Computed values

With r²SCAN, we obtain for V_O near the Si4O5N2/Si(001) interface (0.6 Å from interface 1 in a-Si4O5N2, coordinated by 2 Si) (remark: one site in one model; shallow levels aren't counted) a Fermi-level-independent charge state within the band gap of Si of 0.00 e. With r²SCAN, we obtain for a Si dangling bond (backed by three O) with added SH near the interface of SiO2 on Si(001) (3.1 Å into the a-SiO2 from interface 1) (remark: one site in one model; shallow levels aren't counted; a lower structure may be missing) a Fermi-level-independent charge state within the band gap of Si of 0.00 e. Calculations on interstitial H near the Si3N4/Si(001) interface (0.2 Å on the Si side of interface 2, coordinated by 1 N at charge +1 and by 1 Si at charge -1) with HISS (remark: one site in one model; shallow levels aren't counted; its depth differs with its charge) yield a Fermi-level-independent charge state within the band gap of Si of 1 e. With r²SCAN, we obtain for O_i near the interfaces of the HfO2/SiO2/Si(001) stack (6.5 Å into the Si from interface 1, the upper (001) face of Si against SiO2, bonded to 2 Si at charge 0) (remark: one site in one model; shallow levels aren't counted) a Fermi-level-independent charge state within the band gap of Si of 0.00 e. With r²SCAN, we obtain for a Si dangling bond (backed by two Si and one O) with added OH near the interface of HfO2 on Si(001) (0.6 Å into the Si from interface 2, the lower (001) face of Si against HfO2) (remark: one site in one model; shallow levels aren't counted; a lower structure may be missing) a Fermi-level-independent charge state within the band gap of Si of 0.00 e.